formula	symmetry	case	theory	result
LuBi$_{3}$O$_{6}$	R$\bar{3}$, No. 148	Bi-site Pb (Pb$_{\mathrm{Bi}}$)	the study of a defect (r²SCAN, against HSE06's band edges)	E$_{form}$ (mid-gap Fermi level, growth conditions favoring the defect) -0.09 eV
beta-silicon nitride	P6$_{3}$/m, No. 176	Si-site Tl (Tl$_{\mathrm{Si}}$)	the study of a defect (r²SCAN, against HSE06's band edges, with one trapped carrier's self-interaction removed)	E$_{form}$ (mid-gap Fermi level, growth conditions favoring the defect) 5.21 eV
PZT 80/20	Cm, No. 8	Pb-site Li (Li$_{\mathrm{Pb}}$)	the study of a defect (r²SCAN, against HSE06's band edges, with one trapped carrier's self-interaction removed)	E$_{form}$ (mid-gap Fermi level, growth conditions favoring the defect) 0.46 eV
FeSi-type RuSi	P213	Al on Si's site	the study of a defect (r²SCAN, against HSE06's band edges)	E$_{form}$ (mid-gap Fermi level, growth conditions favoring the defect) 0.54 eV
Na$_{3}$Ca$_{3}$AlP$_{4}$	P6$_{3}$mc, No. 186	Al-site Cu (Cu$_{\mathrm{Al}}$)	the study of a defect (r²SCAN, against HSE06's band edges, with one trapped carrier's self-interaction removed)	E$_{form}$ (mid-gap Fermi level, growth conditions favoring the defect) 1.00 eV
wurtzite cadmium telluride	P6$_{3}$mc, No. 186	Br interstitial defect (Br$_{\mathrm{i}}$)	the study of a defect (r²SCAN, against HSE06's band edges)	E$_{form}$ (mid-gap Fermi level, growth conditions favoring the defect) 1.85 eV; interstitial formation energy at mid-gap (elemental reference) 0.77 eV
14H-silicon carbide	P3m1, No. 156	Mg interstitial defect (Mg$_{\mathrm{i}}$)	the study of a defect (r²SCAN, against HSE06's band edges)	E$_{form}$ (mid-gap Fermi level, growth conditions favoring the defect) 4.62 eV; interstitial formation energy at mid-gap (elemental reference) 4.62 eV
Ge3Si13	P1	In on Ge's site	the study of a defect (r²SCAN, against HSE06's band edges)	E$_{form}$ (mid-gap Fermi level, growth conditions favoring the defect) 1.07 eV
In7Te10	R32	Sb on Te's site	the study of a defect (r²SCAN+rVV10, against HSE06's band edges)	E$_{form}$ (mid-gap Fermi level, growth conditions favoring the defect) 0.61 eV
Ag$_{2}$CuPS$_{4}$	I$\bar{4}$, No. 82	Co interstitial defect (Co$_{\mathrm{i}}$)	the study of a defect (r²SCAN, against HSE06's band edges)	E$_{form}$ (mid-gap Fermi level, growth conditions favoring the defect) 2.41 eV; interstitial formation energy at mid-gap (elemental reference) 1.48 eV
Ga$_{3}$AlN$_{4}$	Cm, No. 8	Ga-site Fe (Fe$_{\mathrm{Ga}}$)	the study of a defect (r²SCAN, against HSE06's band edges)	E$_{form}$ (mid-gap Fermi level, growth conditions favoring the defect) 1.42 eV
Sr2Hf3O8	C2/m	interstitial Zn	the study of a defect (r²SCAN, against HSE06's band edges)	E$_{form}$ (mid-gap Fermi level, growth conditions favoring the defect) 0.90 eV; interstitial formation energy at mid-gap (elemental reference) 0.90 eV
HgCd$_{2}$O$_{3}$	R$\bar{3}$m, No. 166	Hg-site Li (Li$_{\mathrm{Hg}}$)	the study of a defect (r²SCAN, against HSE06's band edges)	E$_{form}$ (mid-gap Fermi level, growth conditions favoring the defect) 2.12 eV; defect formation energy at mid-gap on the lowest-energy site under the most favorable growth conditions 2.12 eV
iron sulfarsenide	P2$_{1}$/c, No. 14	Fe-site Co (Co$_{\mathrm{Fe}}$)	the study of a defect (r²SCAN, against HSE06's band edges)	E$_{form}$ (mid-gap Fermi level, growth conditions favoring the defect) 0.40 eV
c-Zr3N4	I-43d	interstitial S	the study of a defect (r²SCAN, against HSE06's band edges)	E$_{form}$ (mid-gap Fermi level, growth conditions favoring the defect) 7.60 eV; interstitial formation energy at mid-gap (elemental reference) 5.98 eV
Ag$_{2}$In$_{2}$Se$_{3}$S	C2, No. 5	O interstitial defect (O$_{\mathrm{i}}$)	the study of a defect (r²SCAN+rVV10, against HSE06's band edges)	E$_{form}$ (mid-gap Fermi level, growth conditions favoring the defect) 1.82 eV; interstitial formation energy at mid-gap (elemental reference) -0.20 eV
Bi3Ga5O12	Ia-3d	interstitial C	the study of a defect (r²SCAN, against HSE06's band edges)	E$_{form}$ (mid-gap Fermi level, growth conditions favoring the defect) 4.81 eV
Ge$_{3}$Si	P$\bar{4}$m2, No. 115	Pd interstitial defect (Pd$_{\mathrm{i}}$)	the study of a defect (r²SCAN, against HSE06's band edges)	E$_{form}$ (mid-gap Fermi level, growth conditions favoring the defect) 2.08 eV; interstitial formation energy at mid-gap (elemental reference) 1.05 eV
HgCd$_{2}$S$_{3}$	Cc, No. 9	Cd-site Na (Na$_{\mathrm{Cd}}$)	the study of a defect (r²SCAN+rVV10, against HSE06's band edges)	E$_{form}$ (mid-gap Fermi level, growth conditions favoring the defect) 0.78 eV
MgZnSi$_{2}$As$_{4}$	I$\bar{4}$, No. 82	Zn-site Ag (Ag$_{\mathrm{Zn}}$)	the study of a defect (r²SCAN, against HSE06's band edges, with one trapped carrier's self-interaction removed)	E$_{form}$ (mid-gap Fermi level, growth conditions favoring the defect) 0.32 eV; defect formation energy at mid-gap on the lowest-energy site under the most favorable growth conditions 0.32 eV
MgZnSn$_{2}$As$_{4}$	I$\bar{4}$, No. 82	Zn-site Li (Li$_{\mathrm{Zn}}$)	the study of a defect (r²SCAN+rVV10, against HSE06's band edges)	E$_{form}$ (mid-gap Fermi level, growth conditions favoring the defect) 0.44 eV; defect formation energy at mid-gap on the lowest-energy site under the most favorable growth conditions 0.44 eV
perovskite zinc metagermanate	Pnma, No. 62	Ge-site Sc (Sc$_{\mathrm{Ge}}$)	the study of a defect (r²SCAN, against HSE06's band edges, with one trapped carrier's self-interaction removed)	E$_{form}$ (mid-gap Fermi level, growth conditions favoring the defect) 1.18 eV
BeGeSb$_{2}$	I$\bar{4}$2d, No. 122	N interstitial defect (N$_{\mathrm{i}}$)	the study of a defect (r²SCAN+rVV10, against HSE06's band edges)	E$_{form}$ (mid-gap Fermi level, growth conditions favoring the defect) 4.23 eV; interstitial formation energy at mid-gap (elemental reference) 1.08 eV
SnGe$_{2}$Si	I$\bar{4}$2d, No. 122	P interstitial defect (P$_{\mathrm{i}}$)	the study of a defect (r²SCAN, against HSE06's band edges)	E$_{form}$ (mid-gap Fermi level, growth conditions favoring the defect) 3.08 eV; interstitial formation energy at mid-gap (elemental reference) 2.72 eV
CdGaSbTe	R3m	interstitial Na	the study of a defect (r²SCAN+rVV10, against HSE06's band edges)	E$_{form}$ (mid-gap Fermi level, growth conditions favoring the defect) 0.49 eV; interstitial formation energy at mid-gap (elemental reference) -0.71 eV
Cu$_{2}$Al$_{2}$TeS$_{3}$	C2, No. 5	Mg interstitial defect (Mg$_{\mathrm{i}}$)	the study of a defect (r²SCAN, against HSE06's band edges)	E$_{form}$ (mid-gap Fermi level, growth conditions favoring the defect) 3.10 eV; interstitial formation energy at mid-gap (elemental reference) 1.06 eV
MgHg$_{2}$S$_{3}$	Imm2, No. 44	S-site Ge (Ge$_{\mathrm{S}}$)	the study of a defect (r²SCAN+rVV10, against HSE06's band edges)	E$_{form}$ (mid-gap Fermi level, growth conditions favoring the defect) 2.34 eV
orthorhombic germanium monosulfide	Pnma, No. 62	Ge-site Cu (Cu$_{\mathrm{Ge}}$)	the study of a defect (r²SCAN+rVV10, against HSE06's band edges)	E$_{form}$ (mid-gap Fermi level, growth conditions favoring the defect) 0.37 eV
Zn2SiO4	I-42d	Co on Si's site	the study of a defect (r²SCAN, against HSE06's band edges)	E$_{form}$ (mid-gap Fermi level, growth conditions favoring the defect) 1.89 eV
SrZn2O3	Immm	interstitial Na	the study of a defect (r²SCAN, against HSE06's band edges)	E$_{form}$ (mid-gap Fermi level, growth conditions favoring the defect) 2.11 eV; interstitial formation energy at mid-gap (elemental reference) 1.45 eV
germanium	-	H interstitial defect (H$_{\mathrm{i}}$)	the study of a defect (r²SCAN, against HSE06's band edges)	E$_{form}$ (mid-gap Fermi level, growth conditions favoring the defect) 2.27 eV
Ca2GeO4	Pnma	interstitial Si	the study of a defect (r²SCAN, against HSE06's band edges)	E$_{form}$ (mid-gap Fermi level, growth conditions favoring the defect) 2.53 eV; interstitial formation energy at mid-gap (elemental reference) -1.13 eV